Task: estimate the HSE03 result for a 2D sheet of BiSb7Te12 (space group No. 160) (1 layer thick).
Answer: ionization potential 5.09 eV

Q: What does r2SCAN give for rock-salt PbS (001) (5.9-Å-thick slab)?
A: The ionization potential is 4.66 eV.
As measured, PbS (Fm-3m) has an ionisation energy of 5 eV (photoemission threshold).

Task: estimate the optB86b-vdW result for the (11-20) surface of CaBe2As2 (space group P-3m1) (5.7 Å film).
Answer: ionization potential 4.31 eV

Q: What does PBE give for orthorhombic SrZrO3 (100) (space group No. 62) (11.6-Å-thick slab)?
A: The ionization potential is 5.86 eV.

Q: What does LDA give for the (110) surface of SnSiO4 (space group C2221) (5.1 Å film)?
A: The ionization potential is 8.52 eV.

Task: estimate the PBE+D3 result for InAlO3 (11-20) (space group No. 161) (7.7-Å-thick slab).
Answer: ionization potential 6.69 eV

Q: What does HSE06@PBE give for the (001) surface of LiAlO2 (space group P41212) (4.7 Å film)?
A: The ionization potential is 7.35 eV.

Task: estimate the LDA result for Sn2CGe (11-20) (space group No. 160) (3.9-Å-thick slab).
Answer: ionization potential 4.72 eV